DFT results

Crystal, Space group, System, Functional, Remark, Formation energy [eV]
TaWSe₃Te, "P3m1, trigonal", "neutral Te interstitial, 24-atom cell, from the pure elements", DFT (LDA), doubtful: it includes the strain energy of another functional's geometry, 2.34
chalcopyrite magnesium silicon arsenide, "I4̄2d, tetragonal", "neutral Li at an interstitial site, 32-atom cell, from the pure elements", DFT-r2SCAN, doubtful: it includes the strain energy of another functional's geometry, 0.54
hafnium zirconium titanium nitride (HfZrTiN₃), "Imm2, orthorhombic", "neutral N vacancy (site 1 of 3), 30-atom cell, from the pure elements", SevenNet-0 (machine-learned potential), -, 2.94
Zn₂SSe, "R3m, rhombohedral", "neutral Se vacancy, 28-atom cell, from the pure elements", DFT-PBE, doubtful: it includes the strain energy of another functional's geometry, 2.49
caesium iodate, "R3m, rhombohedral", "neutral O interstitial, 35-atom cell, from the pure elements", DFT-r2SCAN, -, 1.68
scandium aluminum nitride (ScAlN₂), "R3m, rhombohedral", "neutral N vacancy (next to 1 Al and 3 Sc), 28-atom cell, from the pure elements", SevenNet-0 (machine-learned potential), -, 4.31
gallium aluminum phosphide (GaAlP₂), "R3m, rhombohedral", "neutral Ga-on-P antisite (next to 3 Al and 1 Ga), 28-atom cell, from the pure elements", DFT (LDA), doubtful: it includes the strain energy of another functional's geometry, 3.51
CuGaI4, I-4, "neutral Cu vacancy, 30-atom cell, from the pure elements", PET-OMat-S+D3(BJ) (machine-learned potential), -, 0.22
monoclinic lanthanum orthotantalate, -, "neutral Ta vacancy, 24-atom cell, from the pure elements", LAK, doubtful: it includes the strain energy of another functional's geometry, 15.14
TiTaAl6, P4/mmm, "neutral Ti vacancy, 32-atom cell, from the pure elements", SCAN, doubtful: it includes the strain energy of another functional's geometry, 2.73
indium gallium phosphide (InGaP₂), "P3m1, trigonal", "neutral In-on-P antisite (next to 3 Ga and 1 In), 36-atom cell, from the pure elements", PBEsol+D3, doubtful: it includes the strain energy of another functional's geometry, 2.32
Ga₂AsSb, "R3m, rhombohedral", "neutral Sb vacancy (site 1 of 2), 32-atom cell, from the pure elements", r2SCAN+D3(BJ)-ATM, doubtful: it includes the strain energy of another functional's geometry, 2.89
PtZr₃S₄Te₄, "Pm, monoclinic", "neutral S vacancy (site 3 of 4), 24-atom cell, from the pure elements", rVV10, -, 3.89
tantalum niobium carbide (TaNbC₂), "P6̄m2, hexagonal", "neutral B at an interstitial site, 48-atom cell, from the pure elements", DFT-r2SCAN, -, 2.85
orthorhombic PtSi, Pnma, "neutral C interstitial, 32-atom cell, Si-rich", DFT-PBEsol, -, 3.97
Ge₂Si, "Cm, monoclinic", "neutral Ge vacancy (next to 4 Ge), 30-atom cell, Ge-rich", SevenNet-l3i5 (machine-learned potential), -, 1.81
indium aluminum antimonide (InAl₂Sb₃), "I4̄m2, tetragonal", "neutral Sb-on-Al antisite, 30-atom cell, from the pure elements", DFT (LDA), doubtful: it includes the strain energy of another functional's geometry, 1.35
Th-Cr-Al compound ThCr₄Al₈, "I4/mmm, tetragonal", "neutral Th-on-Al antisite (12-fold site), 26-atom cell, from the pure elements", DFT-r2SCAN, doubtful: it includes the strain energy of another functional's geometry, 2.04
Sn₃GeSe₈, "C2/m, monoclinic", "neutral Se vacancy (site 1 of 4), 24-atom cell, from the pure elements", DFT (LDA), doubtful: it includes the strain energy of another functional's geometry, 1.38
ZnPb, Pm-3m, "neutral Zn vacancy, 32-atom cell, Pb-rich", DFT-r2SCAN, doubtful: it includes the strain energy of another functional's geometry, -0.15
ZrSnC2, P3m1, "neutral C vacancy (site 4 of 8), 48-atom cell, from the pure elements", SevenNet-l3i5+D3(BJ) (machine-learned potential), -, 1.38
strontium calcium bromide (SrCaBr₄), "R3̄m, rhombohedral", "neutral Sr vacancy, 24-atom cell, from the pure elements", PET-OMat-S (machine-learned potential), -, 7.87
BaSrCd4P4, C2/m, "neutral Ba interstitial, 30-atom cell, from the pure elements", DFT-PBEsol, -, 1.08
SiGe₅N₈, "Pm, monoclinic", "neutral N vacancy (site 4 of 8), 28-atom cell, from the pure elements", DFT (LDA), doubtful: it includes the strain energy of another functional's geometry, 2.98